crystal & symmetry & system & functional & remark & γ$_{surf}$ [J m-2] \\
\hline
tetragonal ZnCu$_{2}$Pt(001) surface & P4/mmm & - & r2SCAN+rVV10 & - & 2.09 \\
hexagonal TaCoSr$_{2}$O$_{6}$(11$\bar{2}$0) surface & P6$_{3}$/mmc & no spin & r2SCAN & may be polar & 1.50 \\